aluminum(III) oxide (Al2O3) (space group R-3c, No. 167), corundum crystal structure, unconfined compression parallel to [2-1-10], other σ_ij = 0 by r2SCAN → interatomic distance of the most elongated Al-O neighbor pair at 0% strain in compression 1.967 Å, interatomic distance of the most elongated Al-O neighbor pair at 0.8% strain in compression 1.973 Å, interatomic distance of the most elongated Al-O neighbor pair at 2% strain in compression 1.982 Å, interatomic distance of the most elongated Al-O neighbor pair at 4% strain in compression 2.000 Å, interatomic distance of the most elongated Al-O neighbor pair at 6% strain in compression 2.021 Å, interatomic distance of the most elongated Al-O neighbor pair at 8% strain in compression 2.051 Å